DFT results

Calculations on a S-on-O antisite defect (S_O) in Dy2OS2 (space group P2_1/c, monoclinic) with r2SCAN with HSE06 band edges (remark: 4f levels left out) yield a transition level above valence band (+2/0) of 0.66 eV and a transition level below conduction band (+2/0) of 2.89 eV.
Calculations on Zr replacing Ta (Zr_Ta) in Ta3N5 (tantalum(V) nitride) (space group Cmcm, orthorhombic) (site 4c at 0 0.2 0.25) with r2SCAN with HSE06 band edges yield a transition level above valence band (+3/-1) of 0.67 eV and a transition level below conduction band (+3/-1) of 1.57 eV.
Calculations on Cu replacing Ti (Cu_Ti) in Pb2ZrTiO6 (PZT 50/50) (space group R3m, rhombohedral) with r2SCAN with HSE06 band edges yield a transition level above valence band (-1/-2) of 1.48 eV, a transition level below conduction band (-1/-2) of 2.40 eV, a transition level above valence band (-2/-3) of 2.55 eV and a transition level below conduction band (-2/-3) of 1.33 eV.
Calculations on a missing Ag atom (V_Ag) in AgCd2InSe4 (space group I-42m, tetragonal) with r2SCAN+rVV10 with HSE06 band edges yield a transition level above valence band (0/-1) of 0.07 eV and a transition level below conduction band (0/-1) of 1.13 eV.